Simulation summary

Within r2SCAN+rVV10 shifted to the HSE06 gap, monoclinic F4Ge2O in Cc, monoclinic is found to have a refractive index n at 56° from [100] (λ = 589 nm) of 1.57, a refractive index n for 589 nm light polarised at 24° to the c axis of 1.60 and an index of refraction for b-polarized light (589 nm) of 1.61.

orthorhombic SnY2 in Pnma, orthorhombic was studied in DFT (r2SCAN), where its magnetic moment per atom equals 0.00 μ_B/atom.